tetragonal Rb₃PdC₂F (P4/mmm)
functional: r2SCAN+rVV10
V/N: 25.7 A^3/atom

rhombohedral InTe (R-3m)
functional: GGA-PBE
mass density: 6.10 g cm⁻³
E_compound − E_competing phases: 156 meV/atom
crystal binding energy relative to isolated atoms: 2.55 eV atom⁻¹
N(E_F): 0.34 per eV per atom
expt.: InTe (I4/mcm): density = 6.29 g/cm³ (298 K)

orthorhombic HfP₂ (Pnma)
functional: r²SCAN
bandwidth of hyperbolic dispersion: 0.00 eV
C*: 2
L*: 74
a* value: 0.00
yellowness (b*): -2
lowest plasma energy ħω_p over all polarisations: 1.49 eV

monoclinic Tl₈B₂Se₆BrCl (Cm)
functional: r²SCAN
V/N: 30.3 A^3/atom

rhombohedral CaSnSe₂ (R-3m)
functional: HSE
calculated lowest direct bandgap: 1.46 eV

Li2Hg2GeSe5 (C2)
functional: r2SCAN with spin-orbit coupling
CBM spin splitting (r2SCAN): 1 meV
Rashba coupling strength α_R at the bottom of the conduction band in r2SCAN: 0.15 eV Å
fraction of the CBM spin texture along a single axis (r2SCAN): 77 %
r²SCAN-calculated overall uniaxial share of spin polarisation at the conduction band edge: 77 %
ΔE_valley (VBM, r2SCAN): 0.000 meV

tetragonal SrZnPF (P4/nmm)
functional: HSE
calculated VBM–CBM gap: 1.72 eV

rhombohedral SrCaN (R-3m)
functional: optB86b-vdW
calculated VBM–CBM gap: 0.00 eV

triclinic K₂Li₃InO₄ (P-1)
functional: r²SCAN
mass density: 3.45 g cm⁻³
E_compound − E_competing phases: 21 meV/atom
crystal binding energy relative to isolated atoms: 3.80 eV atom⁻¹

hexagonal CaB₂ (P6/mmm)
functional: r2SCAN+rVV10
calculated VBM–CBM gap: 0.00 eV

tetragonal Cs₃In₅Ga₄ (I-4m2)
functional: r2SCAN with independent particles and r2SCAN's gap, where absorption reaches 1 per μm
remark: by direct transitions alone, 0.20 eV above the indirect gap
absorption onset (α = 1 μm⁻¹): 0.51 eV

cubic Li₉NS₃ (Pm-3m)
functional: r2SCAN, averaged at 300 K
mean hole effective mass m_h*: 2.17 m_0

MgNbC2O5 (C2/m)
functional: r2SCAN, of the electrons alone, at long wavelengths
Δn: 0.236
refractive index (RI): 1.960

tetragonal SrPdN (P4/mmm)
functional: r²SCAN
V/N: 18.9 A^3/atom

ilmenite-type NaNbO₃ (R-3)
functional: r2SCAN, of the electrons alone, at long wavelengths
refractive index (RI): 1.935
Δn: 0.385

TlMgCl3 (P63/mmc)
functional: r2SCAN+rVV10
net magnetic moment μ: 0.00 μ_B/atom